First-principles data

Within r2SCAN, a substitutional W impurity at the Ga site in GaN (charge +3) is found to have a separation between the tungsten atom and each of its 4 nearest nitrogen atoms of 1.88 Å and a k_stretch(W–N) for the 4 nearest N atoms of 23.2 eV/Å².